First-principles data

| Crystal | Symmetry | Functional | Result |
|---|---|---|---|
| RbNbI6 | C2/c | r2SCAN+rVV10 | n(Rb 4p) per atom summed over filled states 6.0; centre of gravity of the occupied Rb 4p states with respect to the top of the valence band -10.66 eV; n(Nb 4d) per atom summed over filled states 3.9; n(I 5p) per atom summed over filled states 5.2; centre of gravity of the occupied I 5p states with respect to the top of the valence band -1.91 eV |
| Ba2LaCrO6 | C2/m | r2SCAN+U | n(Ba 5p) per atom summed over filled states 5.9; centre of gravity of the occupied Ba 5p states with respect to the top of the valence band -11.40 eV; n(La 5d) per atom summed over filled states 1.4; centre of gravity of the occupied La 5d states with respect to the top of the valence band -2.84 eV; n(La 4f) per atom summed over filled states 0.3; centre of gravity of the occupied La 4f states with respect to the top of the valence band -1.80 eV |
| Cs<sub>2</sub>KUCl<sub>6</sub> | Fm-3m, #225 | r2SCAN+U | n(Cs 5p) per atom summed over filled states 6.0; centre of gravity of the occupied Cs 5p states with respect to the top of the valence band -9.71 eV; n(K 3p) per atom summed over filled states 6.0; centre of gravity of the occupied K 3p states with respect to the top of the valence band -14.07 eV; n(U 6d) per atom summed over filled states 1.7; n(U 5f) per atom summed over filled states 3.3 |
| Pd<sub>9</sub>CuSn<sub>2</sub> | P4/mmm, #123 | r²SCAN | n(Sn 5p) per atom summed over filled states 2.4; tin 5p band centre (filled states only, Fermi level at zero) -4.24 eV |
| TlHF<sub>3</sub> | C2/c, #15 | r²SCAN | n(F 2p) per atom summed over filled states 5.6; centre of gravity of the occupied F 2p states with respect to the top of the valence band -3.26 eV |
| LaY<sub>7</sub>O<sub>12</sub> | I2<sub>1</sub>2<sub>1</sub>2<sub>1</sub>, #24 | r²SCAN | n(O 2p) per atom summed over filled states 4.9; centre of gravity of the occupied O 2p states with respect to the top of the valence band -1.45 eV |
| YCoGa<sub>3</sub>Ge | I4mm, #107 | r²SCAN | n(Y 4d) per atom summed over filled states 2.3; yttrium 4d band centre (filled states only, Fermi level at zero) -3.05 eV; n(Co 3d) per atom summed over filled states 8.0; cobalt 3d band centre (filled states only, Fermi level at zero) -1.85 eV; n(Ga 4s) per atom summed over filled states 1.1; gallium 4s band centre (filled states only, Fermi level at zero) -6.71 eV |
| Y<sub>3</sub>Cu<sub>2</sub>Ga<sub>4</sub> | C2/m, #12 | r²SCAN | n(Y 4d) per atom summed over filled states 2.1; yttrium 4d band centre (filled states only, Fermi level at zero) -2.39 eV; n(Cu 3d) per atom summed over filled states 9.7; copper 3d band centre (filled states only, Fermi level at zero) -3.33 eV; n(Ga 4s) per atom summed over filled states 1.1; gallium 4s band centre (filled states only, Fermi level at zero) -6.75 eV |
| Ag<sub>2</sub>Zr<sub>3</sub>OF<sub>12</sub> | R-3m, #166 | r²SCAN | n(F 2p) per atom summed over filled states 5.6; centre of gravity of the occupied F 2p states with respect to the top of the valence band -4.14 eV |
| Mg<sub>4</sub>RhSn<sub>2</sub> | Cmmm, #65 | r²SCAN | n(Rh 4d) per atom summed over filled states 8.7; rhodium 4d band centre (filled states only, Fermi level at zero) -2.44 eV; n(Sn 5s) per atom summed over filled states 1.7; tin 5s band centre (filled states only, Fermi level at zero) -7.85 eV; n(Sn 5p) per atom summed over filled states 3.8; tin 5p band centre (filled states only, Fermi level at zero) -2.97 eV |
| Th<sub>2</sub>NbB<sub>6</sub>C<sub>3</sub> | P6/mmm, #191 | r²SCAN | n(Th 6d) per atom summed over filled states 2.1; n(Th 5f) per atom summed over filled states 0.7; thorium 5f band centre (filled states only, Fermi level at zero) -2.24 eV; n(Nb 4d) per atom summed over filled states 3.9; niobium 4d band centre (filled states only, Fermi level at zero) -3.03 eV; n(B 2p) per atom summed over filled states 2.4 |
| NiTa4Te4 | Pbam | r2SCAN+rVV10 | n(Ni 3d) per atom summed over filled states 8.6; nickel 3d band centre (filled states only, Fermi level at zero) -3.26 eV; n(Ta 5d) per atom summed over filled states 4.1; tantalum 5d band centre (filled states only, Fermi level at zero) -2.64 eV; n(Te 5s) per atom summed over filled states 1.8; tellurium 5s band centre (filled states only, Fermi level at zero) -11.47 eV |
| Sc6As2Te3Se | C2/m | r²SCAN | n(Te 5s) per atom summed over filled states 1.7; tellurium 5s band centre (filled states only, Fermi level at zero) -12.47 eV; n(Te 5p) per atom summed over filled states 4.7; tellurium 5p band centre (filled states only, Fermi level at zero) -4.07 eV; n(Se 4p) per atom summed over filled states 4.7; selenium 4p band centre (filled states only, Fermi level at zero) -5.25 eV |
| La<sub>2</sub>Sc<sub>4</sub>Sn<sub>3</sub>O<sub>2</sub> | I4/mmm, #139 | r²SCAN | n(Sn 5s) per atom summed over filled states 1.4; tin 5s band centre (filled states only, Fermi level at zero) -7.59 eV; n(Sn 5p) per atom summed over filled states 3.2; tin 5p band centre (filled states only, Fermi level at zero) -2.04 eV; n(O 2p) per atom summed over filled states 5.0; oxygen 2p band centre (filled states only, Fermi level at zero) -5.49 eV |
| Ti2MnCo | P4/mmm | r²SCAN | n(Ti 3d) per atom summed over filled states 2.9; titanium 3d band centre (filled states only, Fermi level at zero) -2.05 eV; n(Mn 3d) per atom summed over filled states 6.1; manganese 3d band centre (filled states only, Fermi level at zero) -1.35 eV; n(Co 3d) per atom summed over filled states 7.8; cobalt 3d band centre (filled states only, Fermi level at zero) -2.38 eV |
| RbTlHg<sub>2</sub>Cl<sub>8</sub> | P-1, #2 | r2SCAN+rVV10 | n(Rb 4p) per atom summed over filled states 6.0; centre of gravity of the occupied Rb 4p states with respect to the top of the valence band -8.57 eV; n(Tl 6s) per atom summed over filled states 1.1; centre of gravity of the occupied Tl 6s states with respect to the top of the valence band -5.82 eV; n(Tl 6p) per atom summed over filled states 1.3; n(Hg 5d) per atom summed over filled states 9.9 |
| MoMn3N | Pm-3m | r²SCAN | n(Mo 4d) per atom summed over filled states 5.5; molybdenum 4d band centre (filled states only, Fermi level at zero) -1.86 eV; n(Mn 3d) per atom summed over filled states 5.6; manganese 3d band centre (filled states only, Fermi level at zero) -2.59 eV; n(N 2p) per atom summed over filled states 4.3; nitrogen 2p band centre (filled states only, Fermi level at zero) -6.19 eV |
| C<sub>12</sub>H<sub>15</sub>IO<sub>6</sub> | P2<sub>1</sub>, #4 | r2SCAN+rVV10 | n(I 5p) per atom summed over filled states 4.9; centre of gravity of the occupied I 5p states with respect to the top of the valence band -1.52 eV |
| C<sub>12</sub>H<sub>15</sub>N<sub>5</sub>O<sub>5</sub> | P-1, #2 | r2SCAN+rVV10 | n(N 2p) per atom summed over filled states 3.0; centre of gravity of the occupied N 2p states with respect to the top of the valence band -5.73 eV |
| Y<sub>2</sub>Ir<sub>5</sub>InSi<sub>2</sub> | P4/mbm, #127 | r²SCAN | n(In 5p) per atom summed over filled states 2.3; indium 5p band centre (filled states only, Fermi level at zero) -3.61 eV; n(Si 3p) per atom summed over filled states 2.7; silicon 3p band centre (filled states only, Fermi level at zero) -5.17 eV |
| AgSe<sub>3</sub> | I4/mmm, #139 | r²SCAN | n(Ag 4d) per atom summed over filled states 9.7; silver 4d band centre (filled states only, Fermi level at zero) -4.04 eV; n(Se 4p) per atom summed over filled states 4.2; selenium 4p band centre (filled states only, Fermi level at zero) -3.61 eV |
| KGdSiTe<sub>4</sub> | P2<sub>1</sub>, #4 | r2SCAN+rVV10 | n(K 3p) per atom summed over filled states 6.0; centre of gravity of the occupied K 3p states with respect to the top of the valence band -13.97 eV; n(Gd 5d) per atom summed over filled states 1.8; n(Gd 4f) per atom summed over filled states 7.1; centre of gravity of the occupied Gd 4f states with respect to the top of the valence band -5.24 eV; n(Si 3p) per atom summed over filled states 2.5 |
| AcPdTeO<sub>6</sub> | P-31c, #163 | r²SCAN | n(Te 5s) per atom summed over filled states 0.7; centre of gravity of the occupied Te 5s states with respect to the top of the valence band -10.44 eV; n(Te 5p) per atom summed over filled states 1.2; centre of gravity of the occupied Te 5p states with respect to the top of the valence band -6.67 eV; n(O 2p) per atom summed over filled states 4.9; centre of gravity of the occupied O 2p states with respect to the top of the valence band -3.88 eV |
| Sc<sub>3</sub>VO<sub>7</sub> | C222<sub>1</sub>, #20 | r²SCAN | n(Sc 3d) per atom summed over filled states 1.2; centre of gravity of the occupied Sc 3d states with respect to the top of the valence band -2.51 eV; n(V 3d) per atom summed over filled states 2.8; centre of gravity of the occupied V 3d states with respect to the top of the valence band -4.12 eV; n(O 2p) per atom summed over filled states 4.9; centre of gravity of the occupied O 2p states with respect to the top of the valence band -2.33 eV |
| Ba<sub>2</sub>Pd<sub>4</sub>In<sub>3</sub>Sn | P-4m2, #115 | r²SCAN | n(Ba 5p) per atom summed over filled states 6.0; barium 5p band centre (filled states only, Fermi level at zero) -13.58 eV; n(Pd 4d) per atom summed over filled states 9.4; palladium 4d band centre (filled states only, Fermi level at zero) -2.92 eV; n(In 5s) per atom summed over filled states 1.4; indium 5s band centre (filled states only, Fermi level at zero) -5.47 eV |
| BeZnSi<sub>2</sub>As<sub>4</sub> | I-4, #82 | r²SCAN | n(Zn 3d) per atom summed over filled states 10; centre of gravity of the occupied Zn 3d states with respect to the top of the valence band -6.88 eV; n(Si 3p) per atom summed over filled states 2.4; n(As 4s) per atom summed over filled states 1.5; centre of gravity of the occupied As 4s states with respect to the top of the valence band -11.15 eV; n(As 4p) per atom summed over filled states 3.8 |
| CaMn2Al9 | P6/mmm | r²SCAN | n(Mn 3d) per atom summed over filled states 6.0; manganese 3d band centre (filled states only, Fermi level at zero) -2.21 eV; n(Al 3p) per atom summed over filled states 2.2; aluminum 3p band centre (filled states only, Fermi level at zero) -3.83 eV |
| CsLiAuSb | R3m, #160 | r2SCAN+rVV10 | n(Sb 5p) per atom summed over filled states 4.4; antimony 5p band centre (filled states only, Fermi level at zero) -3.05 eV |
| LaCoGa<sub>2</sub> | Cmmm, #65 | r²SCAN | n(La 5d) per atom summed over filled states 2.1; lanthanum 5d band centre (filled states only, Fermi level at zero) -2.11 eV; n(La 4f) per atom summed over filled states 0.2; lanthanum 4f band centre (filled states only, Fermi level at zero) -1.29 eV; n(Co 3d) per atom summed over filled states 7.8; cobalt 3d band centre (filled states only, Fermi level at zero) -1.86 eV |
| Y2NiSb4 | P-4m2 | r2SCAN+rVV10 | n(Sb 5p) per atom summed over filled states 3.5; antimony 5p band centre (filled states only, Fermi level at zero) -2.90 eV |
| La<sub>2</sub>RhCu<sub>3</sub>Sb<sub>4</sub> | P-4m2, #115 | r²SCAN | n(Cu 3d) per atom summed over filled states 9.7; copper 3d band centre (filled states only, Fermi level at zero) -3.60 eV; n(Sb 5s) per atom summed over filled states 1.6; antimony 5s band centre (filled states only, Fermi level at zero) -9.99 eV; n(Sb 5p) per atom summed over filled states 3.6; antimony 5p band centre (filled states only, Fermi level at zero) -3.70 eV |
| Ti4O7 | P1 | r2SCAN+U | n(Ti 3d) per atom summed over filled states 2.0; centre of gravity of the occupied Ti 3d states with respect to the top of the valence band -4.75 eV; n(O 2p) per atom summed over filled states 4.9; centre of gravity of the occupied O 2p states with respect to the top of the valence band -5.14 eV |